DFT results

Task: estimate the PBEsol+DMFT result for inverse Heusler Fe₂CoSi (F4̄3m).
Answer: calculated energy gap 0.0 eV

Task: estimate the DFT-HSE06 result for ZrTiN(010) (Pmmn) (10.3 Å film) (remark: doubtful: it includes the strain energy of another functional's geometry).
Answer: E_surf 1.8 J/m2

Q: What does DFT-r2SCAN give for BaMn₃As₃ (P6₃/m) (remark: doubtful: it relaxed to a cell whose proportions differ from the given one's by over 8%)?
A: The bulk elastic modulus is 42 GPa.

Task: estimate the DFT-r2SCAN result for Ni₃AgSn₂Sb (Cm).
Answer: mean density of states in a window of roughly ±0.2 eV centred on EF 0.428 states/eV per atom

Task: estimate the DFT-HSE06 result for the (101) surface of TaPd5Al4 (P4/mmm) (5.8 Å film) (remark: doubtful: it includes the strain energy of another functional's geometry).
Answer: E_surf 1.9 J/m2

Task: estimate the DFT-PBEsol result for HfPd₃Al₂ (P3̄m1) (remark: without LO-TO splitting).
Answer: ω_max(Γ) 307 cm^-1

Task: estimate the BEEF-vdW result for Sn(In) (site 2 of 3) in In₃Ga₃AlSb₇ (Cm) (1 in 9) (remark: doubtful: the k-mesh, or the interpolation on it, may be too coarse).
Answer: substitution energy E_sub 0.4 eV

Task: estimate the MS-PBEl result for Zn(Al) in Pt₂PdAl (P4/mbm) (1 in 8).
Answer: mean density of states in a window of roughly ±0.4 eV centred on EF 0.592 states/eV per atom

Task: estimate the DFT-HSE06 result for the (110) surface of IrGe (Pnma) (7.5 Å film) (remark: doubtful: it includes the strain energy of another functional's geometry).
Answer: E_surf 2.0 J/m2

Q: What does DFT (LDA) give for Zr(In) (site 2 of 3) in Ag₃CuIn₄Te₈ (P4̄) (1 in 8) (remark: doubtful: the moment doesn't fit the electron count, so bands are partly filled on this k-mesh)?
A: The net spin magnetic moment per cell is 0.867 Bohr magnetons and the maximum site-projected spin moment is 0.634 Bohr magnetons.

Q: What does DFT-PBEsol give for La₃YAu₄Ge₄ (C2/m)?
A: The formation energy is -0.9 eV per atom.

Task: estimate the DFT-r2SCAN result for In(Bi)× in Au₄InBiSb₂ (I4/mmm) (32-atom cell).
Answer: average outward displacement of the defect's nearest neighbors -0.056 Å and maximum atomic displacement in the host lattice 0.067 Å

Task: estimate the PET-OMat-S (machine-learned potential) result for the (11-20) surface of RhNiSi4 (R-3m) (7.8 Å film).
Answer: E_surf 1.2 J/m2

Q: What does DD-RSH-CAM give for In(Ga)× (site 2 of 5) in In₃Ga₅Se₆S₂ (Pm) (32-atom cell)?
A: The calculated largest gap near EF is 1.882 eV and the calculated electronic gap between occupied and empty levels is 1.882 eV.

Q: What does MACE-MPA-0 (machine-learned potential) give for In substituting for Cr in Cr3Si (Pm-3n) (1 in 24)?
A: The substitution energy E_sub is 3.3 eV.

Task: estimate the HSEsol result for ordered Cd₀.₆₂₅Hg₀.₃₇₅Te (P4̄).
Answer: bulk elastic modulus 45 GPa

Q: What does DFT-HSE06 give for BaSrMgIn(110) (F4̄3m) (8.8 Å film)?
A: The calculated energy gap is 0.0 eV.

Q: What does DFT-HSE06 give for ZrIr₂ (I4₁/amd)?
A: The mean density of states in a window of roughly ±0.4 eV centred on EF is 0.451 states/eV per atom.

Q: What does DFT-HSE06 give for the (110) surface of Fe3Pt2Ni5 (P4/mmm) (5.5 Å film)?
A: The calculated energy gap is 0.0 eV.

Task: estimate the r²SCAN+SOC result for a neutral Zr-on-Hf antisite (site 2 of 2) in Hf4ZrTiN6 (P3) (36-atom cell).
Answer: mean density of states in a window of roughly ±0.4 eV centred on EF 0.267 states/eV per atom

Q: What does DFT-PBEsol give for Hf₃C₂ (R3̄m)?
A: The V/N is 15 Å³/atom.

Q: What does r²SCAN+rVV10 give for CuNi₅Te₈ (I4̄m2)?
A: The mean density of states in a window of roughly ±0.4 eV centred on EF is 0.593 states/eV per atom.

Task: estimate the DFT-PBEsol result for Sb(As) (next to 4 Y and 2 Zr) in Y₃ZrAs₄ (Cmmm) (1 in 16).
Answer: mean density of states in a window of roughly ±0.4 eV centred on EF 0.269 states/eV per atom

Q: What does DFT-PBEsol give for Fe(Si)× in FeAlSi (I4mm) (27-atom cell)?
A: The mean density of states in a window of roughly ±0.4 eV centred on EF is 0.350 states/eV per atom, the spin polarisation in the vicinity of the Fermi level is -9.53 %, the net spin magnetic moment per cell is 9.113 Bohr magnetons and the maximum site-projected spin moment is 2.098 Bohr magnetons.

Q: What does r²SCAN+SOC give for Nᵢ× in Cu₆Zn₅Ge (P2/m) (24-atom cell, from the pure elements) (remark: doubtful: it includes the strain energy of another functional's geometry)?
A: The defect formation energy is 2.1 eV.

Task: estimate the DFT-PBEsol result for Oᵢ× in LaY₂InO (P4/mmm) (30-atom cell).
Answer: mean density of states in a window of roughly ±0.4 eV centred on EF 0.597 states/eV per atom

Q: What does DFT-HSE06 give for MgCd3Zn2Te4S2 (Cm)?
A: The ρ is 5.045 g cm⁻³, the average nearest-neighbour interatomic distance is 2.538 Å, the a-axis length is 22.56 Å, the unit cell dimension b is 4.342 Å, the cell length c is 7.170 Å and the angle between the a and c axes of the conventional cell is 90.10 degrees.

Task: estimate the r²SCAN+rVV10 result for Sr(Ca) (20-fold site) in Ca₃PtNi₈ (R3̄m) (1 in 9) (remark: doubtful: it includes the strain energy of another functional's geometry).
Answer: substitution energy E_sub 0.6 eV

Q: What does DFT-r2SCAN give for S(F) in scheelite-type LiBiF₄ (1 in 16)?
A: The net spin magnetic moment per cell is 1 Bohr magnetons and the maximum site-projected spin moment is 0.694 Bohr magnetons.

Task: estimate the DFT-PBEsol result for a neutral Mn vacancy (site 2 of 2) in Mn3Si2Te6 (P-31c) (44-atom cell) (remark: not the ground state; doubtful: the moment doesn't fit the electron count, so bands are partly filled on this k-mesh).
Answer: mean density of states in a window of roughly ±0.4 eV centred on EF 0.565 states/eV per atom, spin polarisation in the vicinity of the Fermi level -7.06 %, net spin magnetic moment per cell 45.45 Bohr magnetons and maximum site-projected spin moment 4.044 Bohr magnetons

Task: estimate the DFT-PBEsol result for Nb(Ti)× in TiNb₂Ru₄Al (R3̄m) (32-atom cell, from the pure elements).
Answer: defect formation energy 1.3 eV

Task: estimate the r²SCAN+SOC result for WRu₂Zn(110) (Fm3̄m) (4.3 Å film).
Answer: calculated energy gap 0.0 eV